{"formula": "gas-phase reaction CuCp(vtms) → CuCp + SiMe3(vinyl)", "case": "vtms: vinyltrimethylsilane", "xc": "a collision-limit estimate on ωB97M(2)//PBE0-D3(BJ)", "remark": "not checked against measurements", "log10 of an upper bound on the high-pressure rate constant in s⁻¹ (200 °C)": -4.7, "log10 of an upper bound on the high-pressure rate constant in s⁻¹ (300 °C)": -0.5, "log10 of an upper bound on the high-pressure rate constant in s⁻¹ (400 °C)": 2.4}
{"formula": "gas-phase reaction Y(tBu)3 → Y(tBu)2 + tBu", "xc": "PBE0-D3(BJ)", "remark": "not checked against measurements", "bond dissociation enthalpy at 298 K [kJ/mol]": 223.5, "reaction entropy at 298 K and 1 bar [J/(mol K)]": 200}
{"formula": "bulk CaF2", "sg": "Fm-3m", "case": "etch reaction CaF2(s) + HBr(g) → CaFBr(g) + HF(g)", "xc": "RPBE//r²SCAN+rVV10", "remark": "only r2SCAN+rVV10 has a lab check's verdict", "overall reaction energy per atom removed [eV]": 2.89}
{"formula": "In-Ga-Zn oxide (amorphous, 1:2:1 metal atomic ratio)", "case": "Ga atom (bonded to 4 O; 3.70 Å from the defect) at interstitial H (charge -1; as a hydroxyl; nearest metals Ga at 2.4 Å, Zn at 2.5 Å, Zn at 2.5 Å, In at 2.6 Å and Ga at 2.8 Å)", "xc": "LAK on r²SCAN geometries", "remark": "such values missed their lab check; a learned potential made the glass; metals trap two of the electrons, and in HSE06 such forms are almost never as stable as charge +1", "quadrupole coupling C_Q of ⁷¹Ga [MHz]": -16.0}
{"formula": "α-quartz SiO₂", "case": "arsenic–fluorine complex (As(Si)–Fᵢ), in its lowest form at each charge", "xc": "HSE06", "remark": "not checked against measurements", "transition level above valence band (+1/0) [eV]": 0.09, "pressure coefficient of the transition level's height above the valence band (+1/0) [meV/GPa]": 161, "pressure coefficient of the transition level's depth below the conduction band (+1/0) [meV/GPa]": -56}
{"formula": "the gas-phase ion-pair formation e⁻ + In(O2CH)3 → In(O2CH)2⁺ + O2CH⁻ + e⁻", "xc": "B2GP-PLYP-D3(BJ)//ωB97X-D3(BJ)", "remark": "not checked against measurements", "thermochemical threshold energy at 0 K [eV]": 8.17}
{"formula": "the gas-phase dissociation c-C4H2F6⁻ (much stretched) → C4HF6 (SMILES FC1(F)[CH]C(F)(F)C1(F)F) + H⁻", "case": "parent molecule: 1,1,2,2,3,3-hexafluorocyclobutane", "xc": "ωB97M-V//ωB97X-D3(BJ)", "remark": "not checked against measurements; the ion is at best metastable", "dissociation energy at 0 K [eV]": 3.36}
{"formula": "clean Cu(111)", "case": "HfCl4 adsorbed on a full inhibitor layer of hexafluoroacetylacetone (enol) (bound by Hhfac → C5HO2F6* + ½ H2; 2.7 per nm²), less one molecule per cell,, 1.48 nm² cell", "xc": "transition-state theory on r²SCAN+rVV10", "remark": "not checked against measurements; with estimated vibrations", "Arrhenius activation energy of molecular desorption (250 °C) [eV]": 1.18, "log10 of the prefactor of molecular desorption in s⁻¹ (250 °C)": 16.8, "log10 of the rate constant of molecular desorption in s⁻¹ (150 °C)": 2.8, "log10 of the rate constant of molecular desorption in s⁻¹ (250 °C)": 5.5, "log10 of the rate constant of molecular desorption in s⁻¹ (350 °C)": 7.3}
{"formula": "neutral O atom interacting with a neutral V atom in vacuum", "case": "lowest electronic state found, relative to the separate atoms", "xc": "scalar-relativistic CCSD(T)", "remark": "not checked against measurements", "interaction energy (0.4 Å apart) [eV]": 801.8, "interaction energy (0.45 Å apart) [eV]": 586.7, "interaction energy (0.5 Å apart) [eV]": 426.9, "interaction energy (0.6 Å apart) [eV]": 224.2, "interaction energy (0.7 Å apart) [eV]": 118.1, "interaction energy (0.8 Å apart) [eV]": 63.46}
{"formula": "the Σ21 (4-21)[11-2] symmetric tilt grain boundary in bcc Ta", "xc": "PBEsol + SOC + Landauer transport", "remark": "the same calculation in r2SCAN missed its lab check", "specific resistance [fΩ m²]": 0.674, "mean electron reflection probability [%]": 54.4, "Landauer conductance per area [×10¹⁵ S/m²]": 0.8075}
{"formula": "the reaction cyclo[C(CCH2)CCHCHCH]* → cyclo[C(CCH)CCHCHCH]* + H* on Ni/Si-terminated NiSi(111)", "xc": "harmonic transition-state theory on RPBE//rev-vdW-DF2", "log10 of the forward rate constant in s⁻¹ (200 °C)": 5.3, "log10 of the forward rate constant in s⁻¹ (300 °C)": 6.8, "log10 of the forward rate constant in s⁻¹ (400 °C)": 7.9, "log10 of the backward rate constant in s⁻¹ (300 °C, per site at unit coverages)": 1.4}
{"formula": "freestanding ZrO₂ membrane with (110) faces and 4 cation layers, derived from the centrosymmetric Pbcn polymorph", "case": "indexed on a 5.0 × 5.6 × 5.2 Å cell, bare", "xc": "HSE06 on r²SCAN+rVV10 geometries", "remark": "not checked against measurements; the Pbcn crystal isn't quite a minimum; it may have no barrier to the lower form; only metastable; the k-mesh can miss a band edge", "electron affinity (from the bulk band edge, mean of both faces) [eV]": 1.05}
{"formula": "InGaZnO₄ (amorphous)", "case": "14 O atoms (those within 4 Å of the defect) at interstitial H (charge -1; as H on metal; nearest metals Zn at 1.7 Å, In at 2.1 Å, Zn at 2.9 Å, Ga at 3.0 Å and In at 3.2 Å)", "xc": "r²SCAN", "remark": "not checked against measurements; a learned potential made the glass; usually not the lowest form at this charge; includes a lasting rearrangement of the glass; without the cell's charged background, about 0.2 eV higher per unit of positive charge", "mean initial-state O 1s binding-energy shift (relative to the same atoms without the defect) [eV]": 0.03}
{"formula": "amorphous In-Ga-Zn oxide (In:Ga:Zn = 4:2:3)", "case": "Zn atom (bonded to 4 O at 1.98 to 2.02 Å), defect-free, quenched sample 4", "xc": "r²SCAN", "remark": "such values missed their lab check; a learned potential made the glass", "quadrupole coupling C_Q of ⁶⁷Zn [MHz]": 15.4, "field-gradient asymmetry η": 0.74}
{"formula": "anatase TiO₂:Ga,Ta (2 Ga and 2 Ta at Ti sites, 8-formula-unit cell)", "case": "lowest arrangement found, stress-free, space group C2/m, the ideal anatase cell's axes a ≤ b, single domain at 0 K and fixed strain", "xc": "LDA", "remark": "the same calculation in r2SCAN+rVV10 missed its lab check", "permittivity between fields of ±1 MV/cm (along a)": 33.5, "polarization induced by 1 MV/cm (along a) [μC/cm²]": 2.88, "energy density stored at 1 MV/cm (along a) [J/cm³]": 1.43}
{"formula": "diamond cubic Si", "sg": "Fd-3m", "case": "As on Si's site next to a vacancy of Si, charge 0, spin 1/2, about Cs symmetry, nucleus: Si with 4 Si at 2.35 to 2.36 Å, 3.83 Å from the atom with the most spin, mean of 2 alike", "xc": "r²SCAN on HSE06 geometries", "net spin on the atom (in its Voronoi cell) [electrons]": 0.037}
{"formula": "dissociative electron attachment to gas-phase C₂F₃Cl forming CF₂⁻ and CFCl", "case": "parent molecule: chlorotrifluoroethylene", "xc": "PBE0-D3(BJ)//ωB97X-D3(BJ)", "remark": "not checked against measurements", "thermochemical threshold energy at 0 K [eV]": 3.53}
{"formula": "clean Au(111)", "case": "ordered monolayer of the phosphonic acid C8H19O3P (R-PO(OH)2 → RPO3* + H2, R = octyl), 4.58 molecules per nm², 1 per cell", "xc": "rev-vdW-DF2", "remark": "this kind of calculation missed its lab check; such tilts were far too large; without the herringbone reconstruction", "tilt of the tails from the surface normal [degrees]": 38}
{"formula": "CH₃CHNCH₃* → CH₃CNCH₃* + H* on Ru(101̄1)", "xc": "harmonic transition-state theory on r²SCAN+rVV10//rev-vdW-DF2", "remark": "the same calculation in rev-vdW-DF2 missed its lab check on barriers", "log10 of the forward rate constant in s⁻¹ (200 °C)": 12.6, "log10 of the forward rate constant in s⁻¹ (300 °C)": 12.8, "log10 of the forward rate constant in s⁻¹ (400 °C)": 12.9, "log10 of the backward rate constant in s⁻¹ (300 °C, per site at unit coverages)": 6.1, "log10 of the reaction probability per collision from the gas (300 °C)": 0.0}
{"formula": "wurtzite GaN with Zn on 4.17% of the cation sites and Zr on 4.17% of the cation sites", "case": "stress-free, one quasi-random Ga44Zn2Zr2N48 cell, single domain", "xc": "r²SCAN+rVV10", "remark": "this method missed its lab check", "piezoelectric constant d33 [pm/V]": 3.4, "piezoelectric constant d31 [pm/V]": -1.7, "piezoelectric constant d15 [pm/V]": -3.4, "piezoelectric constant d33,f of a clamped film (along c) [pm/V]": 2.47}
{"formula": "Cu₂O(100) with a bridging OH density of 5.6 nm⁻², as a model of the native oxide on Cu", "case": "tetrakis(dimethylamido)hafnium adsorbed on a full inhibitor layer of butylphosphonic acid (bound by BuPO3H2 + OH* → PC4H10O3* + H2O; 5.6 per nm²), less one molecule per cell,, 1.43 nm² cell, gas at 10 Pa", "xc": "transition-state theory on optB88-vdW//r²SCAN+rVV10", "remark": "not checked against measurements; the reference layer relaxed to a lower form; with estimated vibrations", "log10 of the equilibrium fractional coverage by the intact molecule, ignoring reactions (250 °C)": -6.4}
{"formula": "amorphous In-Ga mixed oxide with a molar In-to-Ga ratio of 3:1", "case": "O atom (bonded to 4 In at 2.09 to 2.32 Å), defect-free, quenched sample 4", "xc": "HSE06 on r²SCAN geometries", "remark": "such values missed their lab check; a learned potential made the glass", "quadrupole coupling C_Q of ¹⁷O [MHz]": 3.56}
{"formula": "solid Hf(C12H14NO)2(NMe2)2 (C12H14NO has SMILES CC([O-])=CC(C)=Nc1ccc(C)cc1)", "case": "molecular crystal, space group P21/c, 4 formula units per primitive cell", "xc": "rev-vdW-DF2", "remark": "this method missed its lab check on differences between like compounds; this functional's sublimation energies depend on the pseudopotentials", "static sublimation energy (no vibrations) [kJ/mol]": 165.9, "sublimation enthalpy at 298 K (estimated as the static energy minus 2RT) [kJ/mol]": 160.9, "energy to separate the crystal into unrelaxed molecules [kJ/mol]": 179.3, "energy change of a free molecule on relaxing from its shape in the crystal [kJ/mol]": -13.5}
{"formula": "hydrogen-free a-SiOC containing 9 at.% carbon (Si₄₂C₁₀O₆₄ cell)", "case": "reaction Si-O + H2O → Si-OH + H-O of one molecule with one Si-O bond, at one 1.63 Å bond picked as typical, with the attacked Si bonded to 4 O, and the leaving O to 2 Si at an angle of 134° to the bond", "xc": "r²SCAN+rVV10", "remark": "the glass is a bond-switching model", "computed gap of the cell at Γ (before the molecule comes) [eV]": 5.45, "computed gap of the cell at Γ (with the molecule beside it, before it reacts) [eV]": 5.48}